Relaxed structures from a DFT study of these cases:
- an O vacancy with added 2 F near the interface of amorphous Al2O3 on monolayer WSe2
- an O vacancy near the interface of amorphous Al2O3 on monolayer WSe2

They can include metastable forms and reference structures, such as a clean host or a free molecule. Learned potentials proposed many of the starting structures, and made any amorphous part.

A periodic cell (Al64F2H8O99Se32W16), relaxed in r2SCAN+rVV10:
221
Lattice="13.1978 0 0 0 11.4296 0 0 0 19.3007" pbc="T T T"
Se 4.115 1.078 1.523
Se 7.439 1.084 1.525
Se 2.466 3.924 1.539
Se 5.777 3.923 1.532
Se 4.127 6.766 1.502
Se 7.439 6.779 1.517
Se 5.778 9.646 1.494
Se 2.468 9.65 1.515
Se 9.088 9.656 1.532
Se 12.371 9.663 1.546
Se 0.843 1.062 1.583
Se 10.731 1.078 1.586
Se 9.07 3.947 1.571
Se 12.364 3.962 1.603
Se 0.817 6.791 1.551
Se 10.729 6.815 1.572
W 2.494 0.113 3.211
W 5.773 0.123 3.171
W 9.061 0.119 3.217
W 12.389 0.117 3.237
W 0.836 2.982 3.237
W 4.122 2.979 3.203
W 7.421 2.979 3.213
W 10.713 2.993 3.242
W 2.49 5.829 3.195
W 5.779 5.836 3.187
W 9.073 5.851 3.221
W 12.368 5.857 3.243
W 0.83 8.706 3.201
W 4.128 8.679 3.157
W 7.422 8.69 3.172
W 10.728 8.71 3.225
Se 4.138 6.789 4.844
Se 2.508 9.622 4.85
Se 5.759 9.642 4.82
Se 0.849 1.069 4.889
Se 4.143 1.07 4.866
Se 7.394 1.064 4.862
Se 10.719 1.068 4.887
Se 2.49 3.937 4.889
Se 5.769 3.939 4.87
Se 9.052 3.946 4.89
Se 12.378 3.942 4.908
Se 0.85 6.797 4.858
Se 7.41 6.805 4.863
Se 10.715 6.811 4.903
Se 9.045 9.635 4.863
Se 12.387 9.646 4.892
H 1.271 7.505 7.046
H 1.639 11.199 7.13
F 9.019 1.9 7.312
H 9.487 6.192 7.366
O 12.257 0.542 7.769
Al 10.552 1.11 7.809
H 7.293 8.319 7.808
O 6.884 9.211 7.818
O 1.437 10.552 7.816
O 1.376 2.225 7.95
O 9.379 5.39 7.883
O 9.615 10.684 7.857
O 1.19 7.563 8.014
O 6.789 6.094 8.148
O 4.124 7.447 8.1
O 11.433 2.929 8.177
O 12.012 8.928 8.232
O 6.988 3.348 8.33
O 12.006 5.805 8.296
O 6.83 0.519 8.362
O 4.298 1.882 8.4
Al 7.926 10.606 8.44
Al 12.955 2.083 8.49
Al 5.191 8.857 8.521
O 4.294 4.701 8.561
O 4.271 10.335 8.566
Al 12.934 10.489 8.626
Al 5.311 3.294 8.746
Al 12.681 7.312 8.686
Al 10.799 4.605 8.773
Al 7.871 4.905 8.803
Al 5.279 6.258 8.909
Al 5.161 0.412 8.966
Al 8.202 2.204 9.017
Al 2.62 7.291 9.029
Al 10.542 9.645 9.018
Al 2.608 1.972 9.094
Al 2.423 10.261 9.345
F 9.735 1.21 9.373
O 9.233 3.677 9.476
O 5.842 7.958 9.837
O 2.202 5.832 9.886
O 9.823 8.327 9.893
O 11.564 10.804 9.879
O 2.659 0.442 10.033
O 0.758 9.909 9.982
Al 3.504 4.602 10.238
O 2.923 8.64 10.171
O 8.238 10.399 10.174
O 13.08 1.728 10.257
O 2.428 3.144 10.444
O 13.048 7.318 10.466
O 7.68 1.728 10.642
O 5.224 3.336 10.555
O 10.594 5.436 10.633
O 5.092 0.573 10.707
O 7.535 4.974 10.657
O 4.847 5.867 10.671
Al 0.87 5.932 11.132
Al 11.925 0.614 11.187
Al 9.173 4.37 11.213
Al 8.524 8.891 11.16
O 13.181 4.375 11.27
Al 10.747 7.221 11.28
Al 13.104 9.243 11.401
Al 8.51 0.267 11.456
Al 0.852 2.734 11.53
Al 5.695 7.581 11.517
Al 6.104 1.771 11.568
Al 5.969 4.687 11.602
Al 3.499 0.55 11.662
O 10.216 0.777 11.79
O 9.072 7.357 11.926
O 11.445 8.801 11.921
Al 2.96 8.631 11.972
O 6.866 8.814 12.047
O 10.372 3.371 12.127
Al 11.645 4.63 12.184
O 12.758 10.824 12.244
O 3.585 10.3 12.397
O 1.919 6.116 12.483
O 1.277 8.771 12.518
O 7.026 0.394 12.567
O 1.866 0.957 12.56
O 4.318 7.722 12.639
O 8.991 9.985 12.561
O 12.528 1.796 12.7
O 6.567 3.239 12.662
O 6.394 6.279 12.655
O 11.611 6.37 12.688
O 4.303 1.82 12.796
O 4.462 4.702 13.038
O 1.75 3.392 13.078
O 8.711 5.032 13.124
Al 8.079 6.674 13.133
Al 10.695 9.865 13.207
Al 10.564 1.844 13.257
Al 0.318 0.442 13.505
Al 7.344 9.553 13.629
Al 2.563 5.049 13.716
O 8.697 2.133 13.813
O 12.143 4.192 13.847
Al 4.947 6.399 13.817
Al 2.721 1.898 13.902
Al 5.17 3.151 13.932
Al 7.918 3.702 13.907
Al 3.916 10.302 14.135
O 10.813 11.372 14.135
Al 7.478 0.924 14.167
Al 11.748 6.981 14.32
Al 1.139 8.889 14.264
Al 0.424 3.464 14.373
O 7.879 7.928 14.369
O 10.868 8.562 14.484
O 5.545 9.87 14.625
O 0.479 10.469 14.733
O 3.506 6.128 14.841
O 2.839 9.027 14.841
O 7.889 10.787 14.818
O 3.311 0.387 14.87
O 6.104 1.73 14.947
O 0.925 1.793 14.884
O 6.516 4.235 14.881
O 10.943 2.226 15.019
O 3.635 3.127 14.964
O 1.348 4.831 15.045
O 0.164 7.578 14.952
Al 11.167 3.975 15.356
O 11.063 5.86 15.526
O 5.797 6.882 15.462
Al 10.619 0.557 15.79
O 9.362 4.099 15.94
Al 7.524 7.545 16.111
Al 10.519 8.849 16.223
O 12.756 3.532 16.267
O 8.92 1.115 16.432
Al 4.351 6.356 16.352
Al 5.731 10.064 16.406
Al 3.187 0.443 16.643
O 12.229 0.445 16.59
Al 6.576 4.613 16.585
O 9.357 7.615 16.615
O 9.887 10.391 16.622
Al 0.178 10.495 16.558
Al 8.198 10.828 16.573
Al 6.044 1.682 16.718
Al 0.269 1.785 16.685
Al 3.579 3.403 16.723
Al 0.843 4.738 16.718
Al 9.609 5.845 16.711
Al 2.995 8.884 16.658
Al 0.161 7.732 16.781
O 7.14 9.131 16.835
O 7.716 5.89 16.912
O 12.126 8.989 16.938
Al 8.924 2.737 17.026
O 4.799 4.72 17.006
O 1.318 9.092 17.031
O 4.036 10.308 16.966
O 6.553 0.068 17.106
O 1.492 0.426 17.101
O 4.295 1.798 17.174
O 7.112 3.021 17.282
O 1.977 3.536 17.352
O 3.703 7.529 17.373
O 0.346 6.192 17.486
O 10.202 2.78 18.221
O 10.451 5.384 18.195
H 11.362 5.704 18.23
H 11.753 2.291 18.347
O 12.756 2.116 18.421
H 10.391 3.743 18.39
H 13.122 2.871 18.904

A periodic cell (Al64F2H8O99Se32W16), relaxed in r2SCAN+rVV10:
221
Lattice="13.1978 0 0 0 11.4296 0 0 0 19.3007" pbc="T T T"
Se 3.955 0.981 1.547
Se 7.275 0.99 1.548
Se 3.961 6.673 1.526
Se 7.274 6.684 1.538
Se 2.307 9.553 1.541
Se 5.614 9.552 1.52
Se 0.684 0.964 1.602
Se 10.573 0.988 1.607
Se 2.302 3.828 1.562
Se 5.615 3.827 1.554
Se 8.915 3.851 1.59
Se 12.198 3.87 1.63
Se 0.652 6.693 1.575
Se 10.568 6.721 1.598
Se 8.925 9.559 1.552
Se 12.213 9.561 1.565
W 2.333 0.016 3.235
W 5.613 0.029 3.199
W 8.898 0.022 3.234
W 3.96 2.882 3.225
W 7.263 2.886 3.234
W 2.324 5.734 3.219
W 5.615 5.741 3.208
W 8.91 5.757 3.242
W 0.669 8.606 3.225
W 3.965 8.584 3.184
W 7.258 8.595 3.195
W 10.567 8.616 3.245
W 12.235 0.015 3.253
W 0.671 2.887 3.258
W 10.553 2.902 3.27
W 12.207 5.763 3.271
Se 5.599 9.546 4.849
Se 0.689 0.975 4.906
Se 3.98 0.975 4.891
Se 7.237 0.974 4.885
Se 10.566 0.959 4.898
Se 2.327 3.841 4.911
Se 5.608 3.842 4.891
Se 12.218 3.849 4.937
Se 8.89 3.859 4.915
Se 0.688 6.699 4.892
Se 3.972 6.692 4.867
Se 7.246 6.709 4.883
Se 10.551 6.719 4.923
Se 2.344 9.528 4.878
Se 8.881 9.538 4.88
Se 12.227 9.548 4.913
H 1.341 7.654 7.031
H 1.577 0.036 7.287
F 9.023 1.834 7.289
H 9.508 6.314 7.418
Al 10.424 0.775 7.667
O 12.183 0.633 7.753
O 6.897 9.066 7.815
O 9.578 10.591 7.847
O 1.406 10.678 7.826
O 1.371 2.142 7.935
O 9.418 5.5 7.919
H 7.247 8.143 7.868
O 1.264 7.719 7.997
O 4.146 7.42 8.095
O 6.825 6.145 8.175
O 12.047 9.051 8.235
O 6.706 0.317 8.258
O 11.67 3.311 8.259
O 7.085 3.361 8.322
O 11.995 6.076 8.261
O 4.319 1.879 8.383
Al 7.86 10.5 8.434
Al 12.923 2.182 8.487
O 4.365 4.665 8.534
Al 5.184 8.843 8.506
O 4.208 10.289 8.55
Al 5.392 3.256 8.723
Al 12.771 7.486 8.694
Al 12.931 10.612 8.658
Al 10.91 4.803 8.788
Al 7.924 4.958 8.811
Al 5.109 0.364 8.947
Al 5.297 6.245 8.916
Al 8.399 2.321 9.021
Al 2.649 7.317 9.027
Al 2.624 1.969 9.071
Al 10.562 9.637 9.069
F 9.909 1.287 9.28
Al 2.412 10.277 9.336
O 9.316 3.772 9.488
O 2.221 5.828 9.818
O 5.805 7.978 9.865
O 9.849 8.305 9.901
O 11.541 10.858 9.883
O 2.709 0.451 10.029
O 0.753 9.987 10.006
O 8.303 10.387 10.149
O 13.114 1.727 10.245
Al 3.517 4.604 10.173
O 2.905 8.649 10.184
O 2.458 3.154 10.41
O 7.755 1.684 10.531
O 5.327 3.293 10.528
O 13.185 7.399 10.463
O 10.663 5.503 10.639
O 5.134 0.562 10.693
O 7.578 5.005 10.661
O 4.852 5.827 10.656
Al 0.931 5.961 11.105
Al 11.942 0.66 11.184
Al 9.235 4.441 11.22
Al 8.58 8.906 11.177
O 0.037 4.411 11.261
Al 10.774 7.244 11.294
Al 8.569 0.264 11.427
Al 13.153 9.243 11.41
Al 6.183 1.784 11.479
Al 0.879 2.75 11.511
Al 5.743 7.638 11.544
Al 5.997 4.689 11.582
Al 3.545 0.555 11.658
O 10.239 0.84 11.774
O 11.482 8.811 11.875
O 9.111 7.376 11.951
Al 2.991 8.635 11.98
O 10.42 3.424 12.129
O 6.924 8.859 12.052
Al 11.709 4.666 12.185
O 12.703 10.822 12.288
O 2.005 6.143 12.44
O 3.631 10.306 12.396
O 7.091 0.441 12.521
O 1.316 8.814 12.542
O 9.069 10.024 12.542
O 1.887 0.95 12.557
O 6.62 3.237 12.632
O 6.435 6.309 12.638
O 4.362 7.74 12.648
O 12.566 1.823 12.684
O 11.68 6.409 12.686
O 4.314 1.832 12.787
O 4.521 4.707 13.025
O 1.79 3.408 13.056
O 8.753 5.06 13.123
Al 8.111 6.694 13.147
Al 10.811 9.941 13.166
Al 10.597 1.884 13.261
Al 0.34 0.468 13.507
Al 7.408 9.58 13.638
Al 2.619 5.064 13.69
O 8.744 2.168 13.818
O 12.197 4.224 13.841
Al 4.999 6.403 13.81
Al 2.753 1.907 13.888
Al 5.205 3.145 13.901
Al 7.946 3.723 13.874
O 10.846 0.011 14.127
Al 7.518 0.958 14.13
Al 3.966 10.324 14.132
Al 11.812 7.029 14.316
Al 1.191 8.932 14.285
Al 0.475 3.493 14.363
O 7.926 7.959 14.37
O 10.953 8.625 14.457
O 5.6 9.903 14.621
O 0.52 10.506 14.743
O 3.559 6.139 14.827
O 7.941 10.835 14.801
O 3.353 0.405 14.868
O 0.964 1.821 14.874
O 6.146 1.752 14.924
O 3.675 3.145 14.945
O 6.561 4.259 14.855
O 2.892 9.055 14.85
O 10.994 2.273 15.019
O 1.4 4.864 15.018
O 0.226 7.611 14.959
Al 11.223 4.02 15.355
O 11.124 5.907 15.516
O 5.851 6.899 15.452
Al 10.67 0.606 15.79
O 9.435 4.144 15.96
Al 7.579 7.58 16.112
Al 10.578 8.892 16.196
O 12.813 3.573 16.259
Al 4.398 6.381 16.34
O 8.981 1.156 16.447
Al 5.784 10.101 16.402
Al 3.239 0.475 16.64
O 12.279 0.489 16.594
Al 6.63 4.652 16.558
O 9.417 7.656 16.593
O 9.94 10.429 16.6
Al 0.226 10.537 16.566
Al 8.254 10.875 16.56
Al 6.099 1.72 16.699
Al 0.323 1.828 16.682
Al 3.634 3.431 16.701
Al 0.904 4.778 16.698
Al 9.672 5.885 16.707
Al 3.048 8.918 16.666
Al 0.215 7.77 16.785
O 7.194 9.168 16.826
O 7.773 5.926 16.901
O 12.178 9.027 16.935
Al 8.984 2.782 17.034
O 4.853 4.747 16.988
O 1.371 9.132 17.035
O 4.091 10.34 16.971
O 6.608 0.107 17.09
O 1.543 0.466 17.101
O 4.351 1.829 17.161
O 7.165 3.06 17.26
O 2.033 3.57 17.331
O 3.756 7.555 17.364
O 0.414 6.227 17.479
O 10.251 2.822 18.244
O 10.513 5.43 18.192
H 11.422 5.752 18.239
O 12.817 2.17 18.418
H 11.813 2.345 18.357
H 10.441 3.784 18.41
H 13.194 2.917 18.902

A periodic cell (Al64F2H8O99Se32W16), relaxed in r2SCAN+rVV10:
221
Lattice="13.1978 0 0 0 11.4296 0 0 0 19.3007" pbc="T T T"
Se 4.041 1.023 1.536
Se 7.364 1.034 1.539
Se 5.702 3.868 1.55
Se 4.048 6.707 1.518
Se 7.364 6.717 1.538
Se 2.388 9.591 1.527
Se 5.7 9.593 1.504
Se 9.014 9.595 1.542
Se 0.765 1.006 1.596
Se 10.658 1.026 1.591
Se 2.388 3.869 1.556
Se 8.998 3.892 1.595
Se 12.284 3.908 1.627
Se 0.736 6.73 1.573
Se 10.651 6.752 1.597
Se 12.294 9.602 1.564
W 2.419 0.055 3.221
W 5.7 0.071 3.185
W 8.99 0.063 3.221
W 12.308 0.061 3.249
W 4.046 2.923 3.218
W 7.346 2.925 3.232
W 2.412 5.773 3.215
W 5.7 5.78 3.206
W 8.998 5.792 3.249
W 0.754 8.646 3.219
W 4.05 8.622 3.167
W 7.343 8.636 3.181
W 10.65 8.649 3.241
W 0.76 2.927 3.253
W 10.638 2.929 3.264
W 12.29 5.8 3.27
Se 5.678 9.589 4.824
Se 0.776 1.011 4.895
Se 4.067 1.014 4.879
Se 7.332 1.01 4.881
Se 10.635 1.001 4.904
Se 2.414 3.879 4.906
Se 5.69 3.882 4.888
Se 8.978 3.88 4.92
Se 12.301 3.88 4.931
Se 0.775 6.739 4.885
Se 4.059 6.737 4.864
Se 7.33 6.753 4.88
Se 10.637 6.756 4.928
Se 2.434 9.566 4.862
Se 8.966 9.581 4.867
Se 12.31 9.59 4.907
H 1.291 7.671 7.041
H 1.642 11.26 7.146
H 7.248 8.38 7.27
H 9.494 6.263 7.542
O 12.357 0.623 7.658
O 6.866 9.17 7.679
O 1.425 10.579 7.797
F 9.408 1.634 7.903
O 1.451 2.2 7.942
O 9.545 10.489 7.866
Al 10.654 0.462 8.013
O 9.41 5.406 7.969
O 1.215 7.731 8.008
O 6.763 5.967 8.097
O 6.994 3.329 8.226
O 4.16 7.477 8.153
O 6.965 0.637 8.346
O 11.962 6.06 8.314
O 4.362 1.805 8.402
O 11.707 3.268 8.379
O 11.966 9.06 8.395
Al 13.015 2.19 8.48
O 4.274 4.644 8.533
O 4.152 10.328 8.498
Al 7.801 10.513 8.529
Al 12.961 10.576 8.583
Al 5.324 3.255 8.707
Al 12.738 7.476 8.726
Al 5.263 8.915 8.654
Al 10.907 4.749 8.819
Al 7.886 4.857 8.798
Al 5.295 6.235 8.902
Al 5.232 0.307 9.018
Al 8.062 2.157 8.983
Al 2.639 7.361 9.017
Al 2.682 1.946 9.085
Al 10.41 9.589 9.217
Al 2.43 10.305 9.319
O 9.192 3.569 9.492
O 11.306 11.16 9.641
F 6.219 10.2 9.654
O 2.163 5.877 9.809
O 5.902 7.78 9.838
O 9.763 8.135 9.894
O 0.681 10.049 10.001
O 2.648 0.455 10.069
Al 3.429 4.655 10.142
O 13.152 1.722 10.249
O 2.875 8.693 10.194
O 8.615 10.361 10.155
O 2.473 3.156 10.427
O 5.423 3.243 10.506
O 13.19 7.416 10.482
O 7.804 1.603 10.628
O 10.609 5.407 10.641
O 5.062 0.648 10.742
O 7.567 4.977 10.665
O 4.799 5.758 10.663
Al 0.902 5.965 11.125
Al 11.951 0.722 11.181
Al 9.189 4.297 11.172
Al 8.576 8.841 11.22
O 0.021 4.401 11.261
Al 10.716 7.182 11.265
Al 13.149 9.195 11.383
Al 8.586 0.198 11.518
Al 6.188 1.773 11.511
Al 0.906 2.76 11.505
Al 5.754 7.591 11.536
Al 5.975 4.65 11.568
Al 3.505 0.581 11.683
O 10.242 0.834 11.739
O 11.406 8.847 11.711
O 9.125 7.356 12.042
Al 2.991 8.662 11.986
O 6.914 8.851 12.026
O 10.395 3.379 12.147
Al 11.675 4.636 12.171
O 12.633 10.799 12.245
O 3.611 10.322 12.419
O 1.983 6.119 12.451
O 1.298 8.813 12.536
O 7.053 0.362 12.559
O 1.843 0.945 12.577
O 6.417 6.279 12.641
O 11.695 6.409 12.635
O 4.356 7.734 12.622
O 9.049 10.009 12.575
O 12.528 1.801 12.682
O 6.59 3.205 12.665
O 4.252 1.84 12.844
O 1.759 3.4 13.072
O 4.494 4.692 13.059
Al 10.82 9.946 13.118
O 8.733 5.018 13.174
Al 8.09 6.641 13.185
Al 10.572 1.858 13.27
Al 0.3 0.452 13.499
Al 7.357 9.575 13.644
Al 2.599 5.049 13.707
O 8.707 2.119 13.821
O 12.167 4.221 13.835
Al 4.97 6.389 13.807
Al 2.709 1.9 13.924
Al 5.161 3.134 13.929
Al 7.918 3.688 13.909
O 10.822 0.009 14.105
Al 7.467 0.927 14.159
Al 3.938 10.334 14.152
Al 11.804 6.994 14.285
Al 1.172 8.915 14.283
Al 0.443 3.492 14.374
O 7.866 7.949 14.366
O 10.97 8.614 14.389
O 5.567 9.893 14.637
O 0.479 10.488 14.72
O 3.524 6.151 14.828
O 2.868 9.05 14.848
O 7.905 10.811 14.826
O 3.31 0.398 14.899
O 0.92 1.812 14.881
O 6.529 4.227 14.885
O 0.211 7.584 14.943
O 6.106 1.727 14.955
O 10.96 2.26 15.018
O 3.631 3.142 14.983
O 1.373 4.854 15.034
Al 11.185 4.006 15.348
O 11.088 5.894 15.487
O 5.821 6.876 15.457
Al 10.634 0.589 15.782
O 9.402 4.123 15.966
Al 7.542 7.568 16.109
Al 10.556 8.874 16.133
O 12.775 3.564 16.257
Al 4.366 6.369 16.343
Al 5.757 10.088 16.422
O 8.962 1.137 16.473
O 9.392 7.644 16.54
O 12.243 0.47 16.581
Al 6.598 4.64 16.581
O 9.918 10.405 16.563
Al 0.19 10.521 16.553
Al 8.23 10.853 16.579
Al 3.204 0.464 16.669
Al 6.067 1.704 16.73
Al 0.28 1.812 16.685
Al 3.598 3.421 16.736
Al 0.867 4.763 16.712
Al 9.641 5.876 16.692
Al 3.019 8.906 16.667
Al 0.183 7.752 16.77
O 7.165 9.149 16.844
O 7.747 5.917 16.907
O 12.146 9.009 16.895
O 4.819 4.74 17.008
O 1.336 9.117 17.017
O 4.06 10.328 16.984
O 6.584 0.09 17.115
O 1.501 0.448 17.104
Al 8.956 2.768 17.053
O 4.317 1.817 17.192
O 7.138 3.046 17.285
O 1.992 3.559 17.355
O 3.725 7.544 17.367
O 0.367 6.216 17.479
O 10.491 5.438 18.175
H 11.4 5.761 18.222
O 10.232 2.827 18.252
O 12.771 2.147 18.415
H 11.768 2.336 18.358
H 10.421 3.791 18.406
H 13.156 2.882 18.913

A periodic cell (Al64F2H8O99Se32W16), relaxed in r2SCAN+rVV10:
221
Lattice="13.1978 0 0 0 11.4296 0 0 0 19.3007" pbc="T T T"
Se 3.9 6.607 1.534
Se 7.212 6.621 1.544
Se 5.555 9.486 1.531
Se 0.626 0.897 1.604
Se 3.897 0.912 1.556
Se 7.216 0.923 1.557
Se 10.516 0.924 1.61
Se 2.244 3.762 1.568
Se 5.556 3.761 1.56
Se 8.856 3.786 1.592
Se 12.139 3.804 1.635
Se 0.592 6.625 1.574
Se 10.507 6.657 1.603
Se 2.248 9.483 1.552
Se 8.865 9.495 1.559
Se 12.154 9.493 1.57
W 3.901 2.815 3.232
W 7.206 2.822 3.24
W 2.259 5.669 3.224
W 5.555 5.675 3.214
W 8.85 5.692 3.245
W 0.606 8.529 3.232
W 3.909 8.514 3.194
W 7.2 8.53 3.204
W 2.272 11.38 3.242
W 5.554 11.392 3.21
W 8.841 11.387 3.242
W 0.613 2.819 3.262
W 10.495 2.839 3.273
W 12.152 5.699 3.273
W 10.506 8.552 3.25
W 12.179 11.379 3.256
Se 0.631 0.909 4.911
Se 3.92 0.91 4.899
Se 7.182 0.911 4.894
Se 10.514 0.897 4.9
Se 2.266 3.776 4.915
Se 5.549 3.777 4.897
Se 8.833 3.798 4.918
Se 12.16 3.785 4.939
Se 0.622 6.625 4.906
Se 3.91 6.621 4.876
Se 7.188 6.642 4.889
Se 10.494 6.654 4.924
Se 2.282 9.455 4.88
Se 5.541 9.478 4.86
Se 8.825 9.474 4.888
Se 12.168 9.481 4.916
H 1.368 8.283 7.163
H 1.603 11.402 7.248
F 9.022 1.838 7.284
H 9.511 6.324 7.412
Al 10.427 0.778 7.653
O 12.189 0.645 7.752
O 6.907 9.073 7.82
O 1.417 10.647 7.827
O 9.585 10.596 7.841
O 1.376 2.143 7.928
O 9.421 5.512 7.918
H 7.254 8.149 7.872
O 1.269 7.764 7.974
O 4.157 7.441 8.084
O 6.828 6.159 8.177
O 12.062 9.076 8.232
O 6.711 0.321 8.257
O 11.682 3.332 8.259
O 7.094 3.374 8.315
O 11.996 6.095 8.259
O 4.328 1.891 8.377
Al 7.869 10.509 8.433
Al 12.929 2.197 8.482
O 4.367 4.676 8.523
Al 5.196 8.858 8.506
O 4.215 10.302 8.555
Al 5.4 3.269 8.72
Al 12.779 7.505 8.676
Al 12.936 10.637 8.671
Al 10.916 4.82 8.787
Al 7.928 4.971 8.809
Al 5.116 0.378 8.947
Al 5.298 6.259 8.915
Al 8.411 2.335 9.014
Al 2.652 7.349 8.998
Al 2.633 1.986 9.061
Al 10.571 9.651 9.066
F 9.925 1.301 9.267
Al 2.425 10.294 9.356
O 9.324 3.786 9.486
O 2.196 5.859 9.77
O 5.803 7.985 9.868
O 9.863 8.316 9.896
O 11.546 10.871 9.888
O 2.721 0.474 10.027
O 0.763 10.025 10.021
Al 3.489 4.641 10.142
O 8.322 10.4 10.145
O 13.121 1.739 10.24
O 2.911 8.662 10.182
O 2.458 3.181 10.393
O 7.772 1.691 10.522
O 5.356 3.29 10.519
O 13.181 7.421 10.452
O 10.67 5.517 10.638
O 4.835 5.827 10.647
O 5.146 0.57 10.693
O 7.581 5.018 10.657
Al 0.929 5.983 11.086
Al 11.949 0.678 11.184
Al 9.239 4.456 11.218
Al 8.6 8.922 11.176
O 0.042 4.429 11.252
Al 10.788 7.259 11.287
Al 8.582 0.278 11.424
Al 13.158 9.259 11.411
Al 6.2 1.799 11.467
Al 0.883 2.769 11.503
Al 5.757 7.668 11.55
Al 5.992 4.697 11.571
Al 3.558 0.57 11.657
O 10.249 0.859 11.772
O 9.124 7.391 11.948
O 11.489 8.826 11.873
Al 2.997 8.64 11.977
O 6.94 8.883 12.047
O 10.426 3.44 12.127
Al 11.715 4.683 12.18
O 12.7 10.836 12.296
O 2.032 6.149 12.402
O 3.636 10.316 12.39
O 7.105 0.456 12.517
O 1.32 8.823 12.54
O 9.085 10.041 12.54
O 1.896 0.96 12.554
O 6.629 3.249 12.628
O 6.443 6.328 12.625
O 4.373 7.757 12.648
O 12.579 1.841 12.677
O 11.697 6.426 12.68
O 4.32 1.847 12.784
O 1.799 3.422 13.044
O 4.535 4.72 13.022
O 8.76 5.076 13.118
Al 8.119 6.709 13.14
Al 10.83 9.965 13.163
Al 10.603 1.902 13.262
Al 0.35 0.486 13.505
Al 7.425 9.6 13.634
Al 2.631 5.079 13.673
O 8.754 2.185 13.817
O 12.205 4.239 13.834
Al 5.012 6.415 13.804
Al 2.762 1.921 13.883
Al 5.215 3.157 13.896
Al 7.953 3.738 13.867
O 10.852 0.033 14.128
Al 7.527 0.975 14.126
Al 3.977 10.338 14.125
Al 11.823 7.049 14.309
Al 1.201 8.952 14.284
Al 0.484 3.51 14.353
O 7.936 7.975 14.363
O 10.967 8.647 14.454
O 5.612 9.921 14.614
O 0.531 10.526 14.741
O 3.567 6.155 14.816
O 2.903 9.071 14.845
O 7.953 10.853 14.799
O 3.364 0.419 14.863
O 0.976 1.839 14.868
O 6.155 1.768 14.921
O 3.684 3.159 14.939
O 6.571 4.275 14.85
O 11.005 2.293 15.017
O 1.409 4.885 15.001
O 0.237 7.63 14.955
Al 11.235 4.039 15.351
O 5.861 6.913 15.445
O 11.135 5.926 15.506
Al 10.682 0.627 15.791
O 9.449 4.162 15.96
Al 7.591 7.597 16.106
O 12.827 3.593 16.25
Al 10.59 8.911 16.192
Al 4.407 6.396 16.33
O 8.994 1.175 16.447
Al 5.796 10.119 16.395
Al 3.253 0.491 16.635
O 12.293 0.511 16.592
Al 6.642 4.67 16.553
O 9.429 7.674 16.587
O 9.952 10.448 16.599
Al 0.239 10.558 16.565
Al 8.266 10.894 16.558
Al 6.112 1.737 16.696
Al 0.34 1.849 16.676
Al 3.646 3.447 16.694
Al 0.917 4.799 16.683
Al 9.686 5.904 16.7
Al 3.061 8.934 16.661
Al 0.227 7.79 16.78
O 7.206 9.185 16.82
O 7.785 5.944 16.895
O 12.191 9.047 16.932
Al 8.998 2.801 17.034
O 4.863 4.763 16.981
O 1.383 9.152 17.03
O 4.104 10.356 16.965
O 6.62 0.124 17.087
O 1.558 0.485 17.095
O 4.363 1.846 17.157
O 7.178 3.079 17.257
O 2.043 3.589 17.318
O 3.765 7.568 17.356
O 0.429 6.246 17.469
O 10.267 2.838 18.244
O 10.534 5.446 18.18
H 11.442 5.771 18.229
O 12.846 2.193 18.414
H 11.844 2.367 18.36
H 10.458 3.799 18.408
H 0.033 2.935 18.9
